Calculated properties

## Sc-Ru-Pt compound Sc3RuPt2 (No. 164), (10-10) face, 7.9 Å film
HSE06 results
density of states within about 0.2 eV of the Fermi level: 0.457 states/eV per atom

## In5GaN4As2 (No. 1), substitutional Ge on the As site (GeAs) (next to 1 Ga and 3 In), 1 in 4
r2SCAN+rVV10 results
density of states within about 0.4 eV of the Fermi level: 0.067 states/eV per atom